interstitial O near the interface of amorphous HfO2 on amorphous In2O3, 1.1 Å into the amorphous In2O3 from interface 2, bonded to 2 In + 1 O at charge +2, bonded to 1 Hf + 3 In at charge -2
functional: HSE06 hybrid DFT
remark: one site in one model; its depth differs with its charge; this method missed its lab check
isotropic O-17 hyperfine coupling of the atom with the most spin (charge state +1): -54.0 MHz

substitutional Zn on an Hf site near the amorphous HfO2/amorphous In3GaZn2O8 interface, interface 1, depth 2.0 Å into a-HfO2, 8 oxygen neighbors
functional: HSE06 hybrid DFT
remark: one site in one model; this method missed its lab check
isotropic O-17 hyperfine coupling of the atom with the most spin (charge state -1): -50.1 MHz

interstitial O near the interface of amorphous SiO2 on amorphous InGaZnO4, 1.2 Å into the amorphous InGaZnO4 from interface 1, bonded to 1 In + 1 O at charge +2, bonded to 2 Ga + 1 In at charge -2
functional: HSE06 hybrid DFT
remark: one site in one model; this method missed its lab check
isotropic O-17 hyperfine coupling of the atom with the most spin (charge state -1): -58.1 MHz

O interstitial near the amorphous Al2O3/amorphous In3GaZn2O8 interface, a-In3GaZn2O8, distance to interface 1: 2.8 Å, bonded neighbors at q = +2: 1 In, 1 O, 1 Zn, at q = -2: 1 Al, 2 In, 1 Zn
functional: HSE06 hybrid DFT
remark: one site in one model; this method missed its lab check
isotropic O-17 hyperfine coupling of the atom with the most spin (charge state +1): -48.6 MHz